DFT results

According to r²SCAN, MgTaRu2 [Fm-3m] has a shear modulus of 96 GPa and a Young's modulus of 251 GPa.
According to r2SCAN+rVV10, Sr3LaAsSe3 [I-43m] has a bulk modulus B0 of 51 GPa.
According to r2SCAN+rVV10, RbGe4BSe10 [I-4] has an atomic volume of 34.2 Å³ per atom.
At the r²SCAN level, LiMgZrAl [F-43m] shows a shear modulus of 31 GPa and a Young's modulus of 80 GPa.
At the r²SCAN level, the (116) face of neodymium oxytungstate (Nd2WO6) [I41/acd] shows a γ_surf of 0.73 J/m2.
According to HSE06, YCu2ScTeSe3 [Pm] has a ΔEf of -1.30 eV/atom.
At the r²SCAN level, Mn2Co3Ge [Cmmm] shows a magnetic moment of 1.56 μB/atom.
According to r²SCAN, the Va_O^× defect in gallium orthotantalate (GaTaO4) [I41md] has a ΔM_tot per vacancy of 0.00 μB.
According to RPBE, AgAl4O7 [C2/m] (compare: mixture) has a V0 (RPBE) of 11.07 Å³ per atom and a RPBE enthalpy of formation ΔHf at 0 K of -2.284 eV/atom.
At the PBEsol level, the (110) surface of HfZrNi6 [Fm-3m] (no spin) shows an electron work function of 4.39 eV.
At the r2SCAN+rVV10 level, B2AsP [I-42d] shows a density of 4.21 g/cm³, a signed distance to the hull of all other phases (positive above) of 9 meV per atom and a cohesive energy of 5.11 eV/atom.
According to r²SCAN, Pb2VO4 [P42/mbc] has an atomic volume of 15.8 Å³ per atom.
At the r²SCAN level, the (001) surface of CsThIr4Si4 [P4/mmm] shows a γ_surf of 0.35 J/m2.
At the r²SCAN level, LuPtAs [P-6m2] shows a signed distance to the hull of all other phases (positive above) of 78 meV per atom and an electronic density of states at the Fermi level N(EF) of 0.34 per eV per atom.
At the r²SCAN level, Ca5Mo2Re6O32 [P-1] shows a shear modulus of 8 GPa and a Young's modulus of 22 GPa.
At the HSEsol level, La3ThW6O24 [P1] shows a magnetic moment of 0.00 μB/atom.
At the r2SCAN+rVV10 level, KAg [Pm-3m] shows a magnetic moment of 0.00 μB/atom.
According to r²SCAN, YCoAl [Pnma] has a ΔEf of -0.38 eV/atom.
According to r²SCAN, MgZn3O4 [Pmn21] has a bulk modulus B0 of 143 GPa.
At the r²SCAN level, lanthanum monosilicate (La2SiO5) [P21/c] shows a bulk modulus B0 of 101 GPa.
According to r2SCANh, Ag32AsO16N15S8 [P1] has a ΔEf of -0.04 eV/atom.
At the r²SCAN level, RbBaAu3 [Cmcm] shows a calculated band gap Eg of 0.00 eV.
At the r²SCAN level, LiPd3O4 [Pmmm] shows a magnetic moment of 0.00 μB/atom.
At the r²SCAN level, Rb7TlCrMo7Sb8O48 [Cm] shows a density of 4.95 g/cm³, a signed distance to the hull of all other phases (positive above) of 17 meV per atom and a cohesive energy of 4.75 eV/atom.